Calculated properties

CuBSe2 (space group Pna21), As on Se's site, site 4a at 0.11 0.14 0.61, in the growth that favours it most | r2SCAN with HSE06 band edges | formation energy with Fermi level in mid gap: 0.29 eV
MnGeS4 (space group C2/m, #12) | r2SCAN+rVV10 | magnetic moment: 0.00 μB/atom
Sb2O3 (space group Pccn, #56), lithium interstitial defect (Li_{i}) | r2SCAN with HSE06 band edges (remark: further charges may be stable) | unpaired electrons (charge +1): 0.00 | unpaired electrons (charge 0): 1
KErO2 (space group R-3m), Er on K's site | r2SCAN with HSE06 band edges (remark: further charges may be stable) | unpaired electrons outside 4f shells (charge +2): 0.00 | unpaired electrons outside 4f shells (charge +1): 1
GaP, hafnium interstitial migration, q = +4 | CCSD(T) embedded in RPA+ (remark: The region's orbitals weren't clearly set apart from the rest in both structures, so the two regions may not be alike) | migration barrier (in all three dimensions): 2.47 eV
anatase TiO2 (space group I41/amd, #141), iron substitutional on titanium (Fe_{Ti}) | r2SCAN with HSE06 band edges (remark: further charges may be stable) | zero phonon line (electron capture at charge 0): 2.10 eV | relaxation energy (electron capture at charge 0): 1.07 eV | mean phonon energy (electron capture at charge 0): 74 meV | lower bound on the Huang Rhys factor (electron capture at charge 0): 14.5 | classical barrier to nonradiative capture (electron capture at charge 0): 0.24 eV | emission peak if radiative (electron capture at charge 0): 1.02 eV
ordered Hf0.875Zr0.125O2 (space group P1, #1), native oxygen interstitial (O_{i}), in the growth that favours it most | r2SCAN with HSE06 band edges (remark: further charges may be stable) | formation energy with Fermi level in mid gap: 1.21 eV
FeIr3 (space group Pm-3m, #221), Sn at infinite dilution | DFT (r2SCAN) (remark: it replaces Ir; with a chemical potential of -0.03 eV for the replaced atom) | heat of solution from its element: 0.31 eV
Ti3GeO8 (space group C222, #21), fluorine substitutional on oxygen (F_{O}), site 8l at 0.25 0.46 0.75 | r2SCAN with HSE06 band edges (remark: further charges may be stable) | emission width at 300 K (hole capture at charge 0): 0.60 eV
ordered GaSe0.5S0.5 (space group P-3m1, #164) | r2SCAN+rVV10 | exfoliation energy: 15.4 meV/Å² | exfoliation energy: 45 meV/atom | layer step in vacuum level: 0.21 eV | layer thickness between outermost nuclei: 4.66 Å
AgHg2AlS4 (space group I-42m, #121), nitrogen substitutional on sulfur (N_{S}) | DD-RSH-CAM (remark: further charges may be stable) | transition level above valence band (+1/-1): 0.83 eV | transition level below conduction band (+1/-1): 1.17 eV
ZnO, tin–chlorine complex (Sn_{Zn}–Cl_{O}) | DFT (r2SCAN) | binding energy (positive if they attract) (Cl_O(+1) + Sn_Zn(+2) → Cl_O–Sn_Zn(+3)): -1.21 eV
ScIr3B2 (space group P6/mmm), (0001) surface, ending in half a plane of ScB2 over 3 Ir | DFT (r2SCAN) | surface energy: 2.40 J/m2
orthorhombic YFeO3 (space group Pnma), (121) surface, ending in O over 2 O, O and O | r2SCAN+U | outer atoms move out from slab middle (O): -0.13 Å
ThRhSn (space group P-62m, #189), (10-10) slab, top layer ThRhSn, then Sn | DFT (r2SCAN) | work function: 3.64 eV
SrMg2As2 (space group P-3m1, #164), (0001) slab, top layer Mg, then As, from the bulk band edges | r2SCAN+rVV10 | electron affinity: 2.30 eV